PET-OMAD-S (machine-learned potential) gives Mg5Zn (P-62m) a formation enthalpy of 0.00 eV per atom.